First-principles data

Within DFT-r2SCAN, the ordered Ba0.5Sr0.5ZnOS(010) surface in Amm2, #38 (d_slab = 7.7 Å) is found to have a surface energy of 0.8 J/m².

Within DFT-PBE, CoNiPd in I4mm, #107 is found to have a net moment of 0.9 μB per atom.

Within DFT (LDA), AlRhTh in P-62m, #189 is found to have a density of states within about 0.2 eV of the Fermi level of 0.646 states/eV per atom.

Ge2LaNi2 in I4/mmm, #139 was studied in DFT (LDA), where its density of states within about 0.4 eV of the Fermi level equals 0.746 states/eV per atom.

Within DFT-PBEsol, Zn_Al in Al2Cu in P-3m1, #164 (5.56% Zn substitution) is found to have a density of states within about 0.4 eV of the Fermi level of 0.275 states/eV per atom.

Within DFT-r2SCAN, the Sr-122(101) surface in I4/mmm, #139 (d_slab = 11.1 Å) (remark: doubtful: it includes the strain energy of another functional's geometry) is found to have a surface energy of 1.4 J/m².

Within DFT (LDA), the GeN2OSi(100) surface in P21, #4 (d_slab = 19.2 Å) is found to have an ionization potential of 7.2 eV.

ordered In0.25Ga0.75Se0.5S0.5 in P3m1, #156 was studied in PBE+D3(BJ), where its computed widest gap near the Fermi level equals 0.958 eV and its computed gap between filled and empty levels equals 0.958 eV.

A neutral Al vacancy in B2 CoAl in Pm-3m (32-atom cell) was studied in DFT-PBE, where its density of states within about 0.4 eV of the Fermi level equals 0.408 states/eV per atom.

Te_Br in BrCuI in P-4m2, #115 (sublattice concentration 1/8) was studied in DFT-PBE, where its density of states within about 0.4 eV of the Fermi level equals 0.911 states/eV per atom.

Within DFT (LDA), MnIrSi in Pnma is found to have a density of 11.66 g/cm³, a mean distance to the nearest neighbour of 2.386 Å, a lattice constant a of 5.782 Å, a lattice constant b of 3.801 Å, a lattice constant c of 7.135 Å and a mean distance from Ir to its 4 nearest neighbours of 2.362 Å.

Within DFT-PBE, the C2VZr(10-10) surface in R-3m, #166 (d_slab = 5.4 Å) is found to have a density of states within about 0.2 eV of the Fermi level of 0.520 states/eV per atom.